alpha-Ti in No. 194, (0001) slab by DFT (r2SCAN) → surface formation energy 2.20 J/m2 [measured: Ti (P63/mmc): mean surface energy = 1.7 J/m²]
NbCs<sub>4</sub>O<sub>4</sub> in No. 82, (101) slab by r2SCAN+rVV10 → surface formation energy 0.15 J/m2
ScB3O6 in C2, (11-1) surface by r2SCAN+rVV10 → surface formation energy 0.90 J/m2
Rb<sub>3</sub>Se<sub>2</sub>S in No. 189, (10-12) slab by DFT (r2SCAN) → surface formation energy 0.26 J/m2
B20 MnSi in P213, (111) surface by DFT (r2SCAN) → surface formation energy 2.07 J/m2
BaGa(BO3)F2 in P63/m, (10-12) surface by DFT (r2SCAN) → surface formation energy 0.79 J/m2
Fe<sub>2</sub>MnGe<sub>3</sub> in No. 65, (041) slab by DFT (r2SCAN) → surface formation energy 1.41 J/m2
Fe<sub>2</sub>Bi<sub>5</sub>O<sub>12</sub> in No. 12, (111) slab by DFT (r2SCAN) → surface formation energy 0.42 J/m2
In2AsP in P-4m2, (100) surface by r2SCAN+rVV10 → surface formation energy 0.76 J/m2
TiHf<sub>3</sub>O<sub>8</sub> in No. 2, (1-12) slab by DFT (r2SCAN) → surface formation energy 1.20 J/m2
P2H in C2/m, (401) surface by r2SCAN+rVV10 → surface formation energy 0.20 J/m2
Sn<sub>3</sub>Hf<sub>5</sub> in No. 193, (21-30) slab by r2SCAN+rVV10 → surface formation energy 1.90 J/m2
TaMgLaCaO<sub>6</sub> in No. 4, (11-1) slab by DFT (r2SCAN) → surface formation energy 1.40 J/m2
Al<sub>2</sub>ZnTi in No. 123, (100) slab by r2SCAN+rVV10 → surface formation energy 2.02 J/m2
CaZnBi2 in I4/mmm, (105) surface by DFT (r2SCAN) → surface formation energy 0.40 J/m2
Mg<sub>4</sub>La<sub>3</sub>Si<sub>4</sub> in No. 71, (114) slab by DFT (r2SCAN) → surface formation energy 0.98 J/m2